Within ωB97X-D3(BJ), the gas-phase abstraction Al(CH3CH(CH3)O)(CH3)2 + CH3 → Al(CH3CH(CH2)O)(CH3)2 + CH4 is found to have a q<sub>Hirshfeld</sub>(Al) in product 1 of 0.60 e, an interatomic distance R(C-H) of the newly created bond in the second product of 1.10 Å, a Mayer bond order of the new C-H bond in the second product of 1.00 and a partial atomic charge of carbon in the second product (Hirshfeld method) of -0.17 e.

Within ωB97X-D3(BJ), the gas-phase abstraction Al(CH3CH(CH3)O)(CH3)2 + CH3 → Al(CH3CH(CH3)O)(CH2)(CH3) + CH4 is found to have a q<sub>Hirshfeld</sub>(Al) in product 1 of 0.58 e, an interatomic distance R(C-H) of the newly created bond in the second product of 1.10 Å, a Mayer bond order of the new C-H bond in the second product of 1.00 and a partial atomic charge of carbon in the second product (Hirshfeld method) of -0.17 e.